threefold F beside Si in polar HfO2 at Δμ(O) = −3 eV was studied in VASP (PBEsol, Makov-Payne) (remark: Fermi level 2 eV below the conduction edge), where its ΔEf equals 1.24 eV.